{"compound": "Ni3Cu3Sn2", "space_group": "Pmm2", "system": "-0.5% biaxial strain in the (001) plane", "method": "TPSS", "density of states within about 0.2 eV of the Fermi level [states/eV per atom]": 0.534}
{"compound": "NiPt3Si4", "space_group": "Pm", "method": "r2SCAN meta-GGA", "density of states within about 0.2 eV of the Fermi level [states/eV per atom]": 0.246}
{"compound": "SnMgAs2", "space_group": "R3m", "system": "+1.5% uniaxial strain along [0001]", "method": "DFT (PBEsol)", "remark": "doubtful", "density of states within about 0.2 eV of the Fermi level [states/eV per atom]": 0.076}
{"compound": "Re2GaCsO6", "space_group": "P4/mmm", "method": "DFT (PBE)", "density of states within about 0.2 eV of the Fermi level [states/eV per atom]": 0.567, "spin polarisation near the Fermi level [%]": -14.43, "largest spin moment on one atom [μB]": 0.101}
{"compound": "GaAuO2", "space_group": "P3m1", "method": "DFT (PBE)", "remark": "doubtful", "density of states within about 0.2 eV of the Fermi level [states/eV per atom]": 0.330}
{"compound": "Ni2SeTe", "space_group": "P-3m1", "system": "on the lattice of Cr2SeTe", "method": "PW91", "remark": "doubtful", "density of states within about 0.2 eV of the Fermi level [states/eV per atom]": 1.046}
{"compound": "MnVS4", "space_group": "P-6m2", "method": "DFT-LDA", "density of states within about 0.2 eV of the Fermi level [states/eV per atom]": 0.728, "spin polarisation near the Fermi level [%]": 35.51, "largest spin moment on one atom [μB]": 1.233}
{"compound": "IrMn3", "space_group": "P63/mmc", "method": "DFT (PBE)", "density of states within about 0.2 eV of the Fermi level [states/eV per atom]": 1.103}
{"compound": "Pd2GeSi", "space_group": "P21/m", "method": "PBEsol+SOC", "density of states within about 0.2 eV of the Fermi level [states/eV per atom]": 0.287}
{"compound": "PdPtSi", "space_group": "F-43m", "system": "+3% uniaxial strain along [001]", "method": "r2SCAN meta-GGA", "remark": "doubtful", "density of states within about 0.2 eV of the Fermi level [states/eV per atom]": 0.332, "mean Fermi velocity [10⁵ m/s]": 8.444, "energy relative to the unstrained cell [meV/atom]": -4.227}
{"compound": "NiPtRu2", "space_group": "P4mm", "system": "+2.4% biaxial strain in the (001) plane", "method": "DFT (PBEsol)", "density of states within about 0.2 eV of the Fermi level [states/eV per atom]": 1.293, "mean Fermi velocity [10⁵ m/s]": 3.536, "energy relative to the unstrained cell [meV/atom]": 18.01, "mean in-plane stress, positive in tension [GPa]": 8.966}
{"compound": "CoRhRuNb", "space_group": "Pmmm", "system": "+4.5% biaxial strain in the (001) plane", "method": "DFT-LDA", "density of states within about 0.2 eV of the Fermi level [states/eV per atom]": 1.036, "mean Fermi velocity [10⁵ m/s]": 3.539}
{"compound": "SrZrFe4", "space_group": "F-43m", "system": "no spin", "method": "TPSS", "density of states within about 0.2 eV of the Fermi level [states/eV per atom]": 2.079}
{"compound": "AlCaLiAs2", "space_group": "Pmmm", "method": "r2SCAN meta-GGA", "density of states within about 0.2 eV of the Fermi level [states/eV per atom]": 0.451}
{"compound": "HfCoNiSi2", "space_group": "I-4m2", "method": "DFT-LDA", "density of states within about 0.2 eV of the Fermi level [states/eV per atom]": 0.753, "largest spin moment on one atom [μB]": 0.000}
{"compound": "CaBa3P2O", "space_group": "P4/mmm", "method": "r2SCAN meta-GGA", "density of states within about 0.2 eV of the Fermi level [states/eV per atom]": 0.135}
{"compound": "NiCo2Ir", "space_group": "P4/mmm", "system": "at 16 GPa", "method": "WC", "density of states within about 0.2 eV of the Fermi level [states/eV per atom]": 1.519, "mean Fermi velocity [10⁵ m/s]": 2.652, "spin polarisation near the Fermi level [%]": -27.41, "largest spin moment on one atom [μB]": 1.304}
{"compound": "AgNb", "space_group": "Pmma", "system": "on the lattice of NbRh", "method": "DFT (PBEsol)", "density of states within about 0.2 eV of the Fermi level [states/eV per atom]": 0.675, "mean Fermi velocity [10⁵ m/s]": 4.792}
{"compound": "HgSnS2", "space_group": "P-6m2", "method": "rev-vdW-DF2", "density of states within about 0.2 eV of the Fermi level [states/eV per atom]": 0.172}
{"compound": "Co7Fe", "space_group": "Cmm2", "method": "DFT (PBE)", "density of states within about 0.2 eV of the Fermi level [states/eV per atom]": 0.866, "spin polarisation near the Fermi level [%]": -66.20, "largest spin moment on one atom [μB]": 2.589}
{"compound": "ZrHf3N4", "space_group": "C2/m", "system": "-2% uniaxial strain along [001]", "method": "DFT (PBEsol)", "density of states within about 0.2 eV of the Fermi level [states/eV per atom]": 0.292, "energy relative to the unstrained cell [meV/atom]": 5.484, "uniaxial stress, positive in tension [GPa]": -7.688}
{"compound": "Mo3W4", "space_group": "C2/m", "method": "DFT (PBEsol)", "density of states within about 0.2 eV of the Fermi level [states/eV per atom]": 0.536}
{"compound": "zinc-blende ruthenium nitride", "method": "DFT (PBEsol)", "density of states within about 0.2 eV of the Fermi level [states/eV per atom]": 0.618, "mean Fermi velocity [10⁵ m/s]": 4.512}
{"compound": "hafnium carbide (HfC)", "space_group": "Fm-3m", "system": "on the lattice of NbC", "method": "SCAN", "density of states within about 0.2 eV of the Fermi level [states/eV per atom]": 0.124}